Formula; System; Method; Remark; Result
hydroxylated monoclinic-HfO2(-111) carrying 2.3 terminal and 2.3 bridging OH/nm², after 4.6/nm² substitutions of F for OH; one impact of a neutral 25 eV Ar atom, incident along the normal, on a line that passes 1.81 Å from O 0.2 Å below the top and 0.91 Å from O 1.0 Å below the top, slab at 0 K, depths below the host's highest atom, negative above it; r2SCAN molecular dynamics; one trajectory, not a mean; "gain in potential energy (at 45.9 fs) 10.84 eV; gain in potential energy (at 87.1 fs) 13.34 eV; gain in potential energy (at 120 fs) 13.97 eV; gain in potential energy (at 135 fs) 13.81 eV; gain in potential energy (at 165 fs) 10.41 eV; gain in potential energy (at 206.1 fs) 8.99 eV"
Si(100)-2×1 fully covered by Cl-Si-Si-Cl dimers; recoil ejection of SiCl from the surface, kick 50° from the outward normal at a random open azimuth to the group SiCl as a whole, which has 3 Si-Si bonds to the surface and whose Si lies 1.94 Å below the highest atom, 1.18 nm² cell at 0 K, one trajectory after a recoil of 8.587 eV; r2SCAN molecular dynamics; may be off, as the trajectory didn't conserve energy well; "gain in potential energy (at 17.38 fs) 1.97 eV; gain in potential energy (at 38.41 fs) 4.87 eV; gain in potential energy (at 80.35 fs) 6.42 eV; gain in potential energy (at 148.12 fs) 6.72 eV; gain in potential energy (at 271.34 fs) 6.49 eV; gain in potential energy (at 501.87 fs) 7.29 eV"
monolayer of MoS2; one impact of a neutral 50 eV Ar atom, incident at 75° from the normal, on a line that passes 1.74 Å from S at the top and 1.81 Å from S at the top, slab at 0 K, depths below the host's highest atom, negative above it; r2SCAN molecular dynamics; one trajectory, not a mean; "gain in potential energy (at 125.6 fs) 1.86 eV; gain in potential energy (at 167.1 fs) 1.53 eV"
Si0.5Ge0.5(100) (2×1), H-capped on every dimer atom, with 3.3 nm⁻² of the H exchanged for Cl; recoil ejection of SiCl from the surface, kick along the outward normal to the group SiCl as a whole, which has 3 Si-Ge bonds to the surface and whose Si lies 1.93 Å below the highest atom, 1.22 nm² cell at 0 K, one trajectory after a recoil of 8.046 eV; r2SCAN molecular dynamics; -; "gain in potential energy (at 10.31 fs) 0.84 eV; gain in potential energy (at 23.69 fs) 2.75 eV; gain in potential energy (at 36.5 fs) 4.21 eV; gain in potential energy (at 54.1 fs) 5.13 eV; gain in potential energy (at 73.9 fs) 5.37 eV; gain in potential energy (at 98.1 fs) 5.84 eV"
rearranged form of amorphous SiO2 with F; one impact of a neutral 35 eV Ar atom, incident along the normal, aimed at a point 0.1 Å from the highest Si atom, on a line that passes 0.89 Å from F 0.8 Å above the top and 0.10 Å from Si 0.4 Å below the top, slab at 0 K, depths below the host's highest atom, negative above it; r2SCAN molecular dynamics; "one trajectory, not a mean; a learned potential made the glass"; "gain in potential energy (at 34.9 fs) 13.69 eV; gain in potential energy (at 51.2 fs) 13.84 eV; gain in potential energy (at 65.7 fs) 14.56 eV; gain in potential energy (at 80.3 fs) 16.26 eV; gain in potential energy (at 122.1 fs) 20.61 eV; gain in potential energy (at 204 fs) 16.44 eV"
initially clean Al(111) with 7.3 Cl atoms added per nm²; recoil ejection of AlCl from the surface, kick along the outward normal to the group fragment of 1 Al and 1 Cl as a whole with ligands that it shared with its neighbours, which has 8 Al-Al and 1 Cl-Al bonds to the surface and whose Al lies 5.72 Å below the highest atom, 0.83 nm² cell at 0 K, one trajectory after a recoil of 3.503 eV; r2SCAN molecular dynamics; -; "gain in potential energy (at 171.07 fs) 2.29 eV; gain in potential energy (at 221.72 fs) 2.63 eV; gain in potential energy (at 284.05 fs) 2.63 eV; gain in potential energy (at 346.38 fs) 2.55 eV"
amorphous Si3N4 bearing NH2 and NH, reconstructed and then loaded with 3.4 HF per square nanometre; recoil ejection of SiF(NH2) from the surface, kick along the outward normal to the group SiF(NH2) as a whole, which has 2 Si-N bonds to the surface and whose Si lies 2.02 Å below the highest atom, 1.16 nm² cell at 0 K, one trajectory after a recoil of 14.58 eV; r2SCAN molecular dynamics; a learned potential made the glass; "gain in potential energy (at 8.08 fs) 2.19 eV; gain in potential energy (at 16.67 fs) 5.15 eV; gain in potential energy (at 29.27 fs) 8.60 eV; gain in potential energy (at 47.19 fs) 11.83 eV; gain in potential energy (at 81.17 fs) 10.23 eV; gain in potential energy (at 119.64 fs) 10.79 eV"